hybrid DFT (HSE06) gives Cd3STe2 [No. 5] a formation energy per atom of -0.51 eV/atom.

vdW-DF predicts that BaMg2AgAl [No. 107] (remark: doubtful: it relaxed to a cell whose proportions differ from the given one's by over 8%) has a formation energy per atom of -0.29 eV/atom.

optPBE-vdW gives Zr5In3 [No. 65] a formation energy per atom of -0.23 eV/atom.

rMS-RPBEl predicts that Ti3TeSe [No. 63] (remark: doubtful: it includes the strain energy of another functional's geometry) has a formation energy per atom of -0.73 eV/atom.